Relaxed structures from a DFT study of these cases:
- aniline adsorbed on bare cubic TaN(100), distorted
- the reaction aniline → C6H6N* + H* (by C-H scission, on the surface's metal atoms) on bare cubic TaN(100), distorted
- the reaction aniline → NHPh* + H* (by N-H scission, with the H going to the surface's N) on bare cubic TaN(100), distorted
- the reaction aniline → NHPh* + H* (by N-H scission, on the surface's metal atoms) on bare cubic TaN(100), distorted

They can include metastable forms and reference structures, such as a clean host or a free molecule. Learned potentials proposed many of the starting structures, and made any amorphous part.

A slab (C6H7N49Ta48), relaxed in r2SCAN+rVV10 with the first 32 atoms held:
110
Lattice="12.4087 0 0 0 12.4087 0 0 0 25" pbc="T T F"
N 0 0 6
N 3.102 0 6
N 6.204 0 6
N 9.306 0 6
Ta 1.551 1.551 6
Ta 4.653 1.551 6
Ta 7.755 1.551 6
Ta 10.858 1.551 6
N 0 3.102 6
N 3.102 3.102 6
N 6.204 3.102 6
N 9.306 3.102 6
Ta 1.551 4.653 6
Ta 4.653 4.653 6
Ta 7.755 4.653 6
Ta 10.858 4.653 6
N 0 6.204 6
N 3.102 6.204 6
N 6.204 6.204 6
N 9.306 6.204 6
Ta 1.551 7.755 6
Ta 4.653 7.755 6
Ta 7.755 7.755 6
Ta 10.858 7.755 6
N 0 9.306 6
N 3.102 9.306 6
N 6.204 9.306 6
N 9.306 9.306 6
Ta 1.551 10.858 6
Ta 4.653 10.858 6
Ta 7.755 10.858 6
Ta 10.858 10.858 6
N 7.711 7.926 8.042
Ta 9.139 0.024 8.117
N 4.615 1.364 8.112
N 10.87 1.363 8.146
N 1.616 1.708 8.108
N 7.761 1.746 8.143
Ta 3.325 3.105 8.142
Ta 9.484 3.085 8.1
N 1.628 4.467 8.118
N 7.814 4.511 8.127
N 10.853 4.815 8.141
N 4.645 4.858 8.11
N 4.656 7.563 8.115
N 10.926 7.557 8.072
N 1.539 7.952 8.075
Ta 3.285 9.293 8.138
N 1.548 10.64 8.071
N 7.789 10.685 8.135
N 4.622 11.025 8.119
N 10.8 11.028 8.097
Ta 6.294 0.003 8.219
Ta 6.081 3.111 8.193
Ta 12.339 3.09 8.223
Ta 0.17 6.196 8.243
Ta 2.919 6.225 8.169
Ta 9.195 6.281 8.168
Ta 9.447 9.236 8.174
Ta 6.07 9.298 8.216
Ta 12.228 9.304 8.185
Ta 2.91 12.368 8.188
Ta 6.355 6.223 8.288
Ta 0.146 12.375 8.25
Ta 4.771 1.487 10.23
Ta 7.648 1.463 10.241
Ta 1.45 1.621 10.23
Ta 10.984 1.638 10.241
Ta 1.447 4.537 10.23
Ta 10.989 4.506 10.243
Ta 4.729 4.657 10.206
Ta 7.669 4.741 10.223
Ta 1.468 7.685 10.235
Ta 4.766 7.775 10.204
Ta 10.947 10.751 10.212
Ta 1.538 10.914 10.249
Ta 4.796 10.952 10.226
Ta 7.641 10.991 10.238
Ta 10.881 7.728 10.325
N 0.081 9.294 10.348
N 3.173 9.315 10.305
N 3.109 0.038 10.439
N 9.305 0.014 10.367
N 3.154 3.087 10.394
N 9.319 3.081 10.354
N 9.347 6.12 10.377
N 3.092 6.172 10.408
Ta 7.716 7.699 10.383
N 9.278 9.353 10.366
N 12.364 0.011 10.545
N 12.389 6.115 10.524
N 6.241 9.34 10.532
N 6.244 3.111 10.58
N 6.135 6.192 10.661
N 6.2 0.024 10.921
N 0.027 3.073 10.935
H 7.827 7.64 12.172
N 10.8 7.86 12.485
H 9.886 8.258 12.7
C 11.806 8.687 12.834
C 0.745 8.176 12.862
C 1.819 9.042 12.899
C 1.626 10.45 12.866
H 0.873 7.103 12.966
H 2.827 8.65 12.973
H 2.471 11.112 13.021
C 11.628 10.081 13.07
C 0.318 10.93 13.076
H 0.165 11.994 13.216
H 10.626 10.463 13.251
